Calculated properties

monoclinic Sb₂O₂(SO₄) (C2, monoclinic), orbitals: O S Sb | r2SCAN+D4 | relative Sb-p weight at the valence band edge of the isolated layer 27 % | relative O-s weight at the conduction band edge of the isolated layer 12 % | O p contribution to the monolayer conduction band minimum 9 % | relative S-s weight at the conduction band edge of the isolated layer 0.0 % | S p contribution to the monolayer conduction band minimum 2 % | relative Sb-s weight at the conduction band edge of the isolated layer 1 %